Task: estimate the r²SCAN result for a neutral Nb-on-Ti antisite in Ti3Nb2Ge3 in P63/mcm (32-atom cell).
Answer: D(E) averaged from about 0.4 eV below to about 0.4 eV above EF 0.687 states/eV per atom

Task: estimate the r²SCAN result for a neutral Sr vacancy (next to 12 Rh and 6 Zn) in Sr2Rh5Zn5 in Pmmm (24-atom cell).
Answer: mean outward displacement of first-shell atoms from the defect site -0.088 Å and largest displacement magnitude among host-lattice atoms 0.580 Å

Q: What does SG4 give for ZnRh2B in P2_1/m, no. 11?
A: The D(E) averaged from about 0.4 eV below to about 0.4 eV above EF is 0.387 states/eV per atom.

Q: What does LDA give for AgCdSc4 in Cmmm, no. 65?
A: The D(E) averaged from about 0.4 eV below to about 0.4 eV above EF is 1.461 states/eV per atom.